an isolated pair of neutral H and Bi atoms, lowest electronic state found, head-on collision, by centre-of-mass energy
functional: scalar-relativistic Hartree-Fock
remark: not checked against measurements; lacks spin-orbit coupling, which matters here
minimum internuclear distance at a collision energy of 1 eV: 1.347 angstrom
minimum internuclear distance at a collision energy of 3 eV: 1.241 angstrom
minimum internuclear distance at a collision energy of 10 eV: 1.050 angstrom
minimum internuclear distance at a collision energy of 30 eV: 0.826 angstrom
minimum internuclear distance at a collision energy of 100 eV: 0.577 angstrom

aqueous [ZrF(OH)4(H2O)]⁻, distorted octahedral, singlet
functional: B3LYP-D4/C-PCM with no outer waters
O–H bond length for the most positively charged H: 0.971 angstrom
ZPE: 192.1 kJ/mol
Zr coordination number: 6

low-density a-InGaZnO4 (5.24 g/cm³) with interstitial H, Δμ = 0 relative to ½H2, EF = CBM, sample 4 with 168 atoms
functional: HISS
remark: a learned potential made the glass; the activation energy is too high, to judge by measurements; the highest saddle's energy is only estimated
ΔEf(min) + ΔEm(long-range) for charge state +1: 0.81 eV

thiophene adsorbed on α-cristobalite SiO2(101) with 4.9 single silanols per nm², adsorbed as the whole molecule, 0.61 per square nanometre
functional: RPBE-D3//r2SCAN+rVV10
remark: the same calculation in r2SCAN+rVV10 missed its lab check
adsorption energy, negative when adsorption is favourable: -0.49 eV

cyclo[CCCH2CH2CCHCH2CH2]* + * → cyclo[CCCH2CH2CCCH2CH2]* + H* over Ir(211)
functional: r2SCAN+rVV10//rev-vdW-DF2
remark: not checked against measurements
reaction energy with each species adsorbed separately: -0.05 eV

the product complex of the gas-phase protolysis Al(N(CH3)2)3 + HCl → Al(N(CH3)2)2Cl + HN(CH3)2, singlet
functional: ωB97X-D3(BJ)
Al-N bond length (bond that breaks during the reaction): 2.03 angstrom
Mayer bond index of the Al-N bond that the reaction cleaves: 0.56
H-Cl bond length (bond that breaks during the reaction): 3.09 angstrom
Mayer bond index of the H-Cl bond that the reaction cleaves: 0.00
Al–Cl distance (bond formed in the reaction): 2.16 angstrom
Mayer bond order of the Al–Cl bond formed in the reaction: 1.07

Al1 Ru1 (space group Pm-3m, no. 221), free-standing 0.8 nm diameter [110] nanowire, 16-atom Al8Ru8 repeat unit, axial transport at 300 K
functional: r²SCAN
remark: not checked against measurements; magnetic here, unlike the bulk, perhaps spuriously
G_ball: 5.42 G₀
ballistic conductance per unit area: 0.833 ×10¹⁵ S/m²
bulk-normalized ballistic conductance per area: 0.612
electrical conductivity normalized to the bulk value for the same constant relaxation time: 0.541
majority-spin fraction of the ballistic conductance: 54 %

e + RuS → Ru+ + S- + e (ion-pair production, gas phase)
functional: r2SCAN-D4//ωB97X-D3(BJ)
remark: not checked against measurements; includes a large, rough spin-orbit shift; an atom's spin-orbit lowering may be too small
reaction threshold energy from thermochemistry at 0 K: 9.75 eV

amorphous InGaZnO_x (In/Ga/Zn molar ratio 3/1/1), nearest metal to an H on metal at an O vacancy holding one H (charge -1; with two electrons trapped on metals)
functional: HSE06 on r2SCAN geometries
remark: such values missed their lab check; a learned potential made the glass; most sites may ionize in a larger cell; most sites are probably less stable than at charge +1
zinc-67 quadrupolar coupling magnitude C_Q averaged across 5 sites where the atom is zinc: 19.7 MHz
minimum magnitude of the ⁶⁷Zn quadrupolar coupling constant C_Q over 5 sites where that atom is Zn: 16.1 MHz
unsigned ⁶⁷Zn QCC (C_Q), max. over 5 Zn sites: 25.3 MHz
⁶⁷Zn C_Q magnitude std. dev. (1σ, 5 Zn sites): 3.6 MHz

Rh(111) with 4.0 Cl per nm² on its terrace, etch step *RhCl + *Cl → RhCl2(g) (the Rh is an adatom, and takes Cl from the terrace), 0.99 nm² cell
functional: r2SCAN+rVV10
remark: r2SCAN+rVV10's magnetism here may be an artefact
Bader charge of the reacting Cl atom at the transition state: -0.45 e

a Ge dangling bond (backed by three Ge) near the interface of nitrided GeO2 on Ge(001), 0.9 Å into the Ge from interface 2, total charge 0, reaction: Ge• + H2 → Ge-H + H
functional: HSE06
remark: one path at one site in one model; the released atom ends up bonded, not free; not checked against measurements
IS energy referenced to the separated reactants, neutral dangling bond and gas-phase H2: 0.07 eV
transition-state energy relative to the isolated neutral dangling bond and gas-phase H2: 1.71 eV
ΔEFS vs. DB⁰ + H2(g): 0.92 eV
E(separated products) − E(separated reactants): 1.65 eV

Al2O3 (amorphous) between the (110) faces of two tungsten electrodes, Al atom (bonded to 5 O at 1.79 to 1.99 Å; 3.9 Å into the amorphous Al2O3 from the electrode's outer plane) in a stack
functional: PBEsol ΔSCF on r2SCAN geometries
remark: atoms' shifts narrowly missed their lab check; one small model of the interface; the stack has a lower, rebuilt form; the oxide's binding energies are probably too high
binding energy of the aluminum 2p core level from the Fermi energy, calibrated using one experimental line: 75.11 eV

gaseous SiH(NCO), name: hydrido(isocyanato)silicon
functional: PBE0-D3(BJ)//ωB97X-D3(BJ)
remark: not checked against measurements
vertical ionisation energy (VIE): 9.01 eV
IP_ad: 8.67 eV
vertical first electron affinity: 1.16 eV
electron affinity (adiabatic): 1.33 eV
vertical detachment energy of the anion: 1.49 eV

threefold-coordinated N with a dangling bond (bonded to two Si and one Ga) near Si3N4/GaN interfaces on polar GaN faces, 1.1 Å into the amorphous Si3N4 from interface 1, the Ga face, (0001), of GaN against Si3N4, total charge 0, reaction: N-H + H′2 → N-H′ + HH′
functional: r2SCAN + transition-state theory with a kT/h prefactor
remark: one path at one site in one model; not checked against measurements
base-10 logarithm of the zero-point-corrected forward rate in s⁻¹ at 125 °C: -24.0
base-10 logarithm of the zero-point-corrected forward rate in s⁻¹ at 400 °C: -8.7
log10(k_reverse [s⁻¹]) at 125 °C, incl. ZPE: -24.0
log10(k_reverse [s⁻¹]) at 400 °C, incl. ZPE: -8.7

hydroxylated (-111) surface of monoclinic HfO2 with 2.3 terminal and 2.3 bridging OH groups per nm², surface Hf atom (bonded to 6 O, and to O of the adsorbate; 1.8 Å below the adsorbate-free surface's top heavy atom; one of 2 alike) beside reacted tBuCOOH (split into C5H9O2 (on Hf) and H (on O)), surface coverage 0.76 nm⁻²
functional: HSE06 ΔSCF on r2SCAN+rVV10 geometries
remark: its lab check passed, but had no case like this; its calibration, in a metal, may not carry over; other products may be lower; less sure for a transition metal in a compound
Hf 4f7/2 BE (vs. E_vac of the adsorbate-free surface, one-point calibration to experiment): 21.43 eV

pristine Cu(111), reaction [C8H20NSi]* + HfCp(NMe2)3 → NMe2* + [C8H20NSi]Hf(C5H5)(NMe2)2* (HfCp(NMe2)3 = (cyclopentadienyl)tris(dimethylamido)hafnium) at a full inhibitor layer of butyl(dimethylamino)dimethylsilane (bound by SiMe2(nBu)(NMe2) → SiC8H20N* + ½ H2; 1.3 per nm²), surface cell area 1.48 nm², p = 10 Pa
functional: transition-state theory on optB88-vdW//r2SCAN+rVV10
remark: not checked against measurements; a structure isn't fully relaxed; from a constrained structure, not a true saddle; with estimated vibrations
base-10 logarithm of the unimolecular rate constant from the adsorbed state in s⁻¹ at 250 °C: -13.3